DFT results

| compound | system | theory | remark | slab deformation energy [eV] | adsorbate distortion energy [eV] | E_int between the deformed adsorbate and surface [eV] | E_ads,nl (nonlocal dispersion part of the adsorption energy) [eV] |
|---|---|---|---|---|---|---|---|
| Zr(NMe2)4 adsorbed on α-quartz SiO2(0001) with 9.7 geminal silanols per nm² | coverage 0.70 per nm², intact | r2SCAN+rVV10 | at best metastable, as a reacted form is lower in r2SCAN+rVV10 | 0.01 | 0.04 | -0.85 | -0.59 |
| 1,2,4-triazole adsorbed on hydroxylated α-Al2O3(0001), with 15.3 bridging OH per nm² | coverage 0.73 per nm², intact | r2SCAN+rVV10 | - | 0.15 | 0.09 | -1.09 | -0.20 |
| BuSH adsorbed on fluorinated monoclinic HfO2(-111), with 18.3 F per nm² | coverage 0.76 per nm², intact | r2SCAN+rVV10 | the surface is metastable, as it has a lower form; a bond of the surface opens | 0.51 | 0.06 | -1.61 | -0.42 |
| SiHMe3 adsorbed on Si(100)-(2×1), with one OH and one H on each dimer, and every OH on the same side of the row | coverage 0.85 per nm², intact | r2SCAN+rVV10 | - | 0.03 | 0.01 | -0.41 | -0.24 |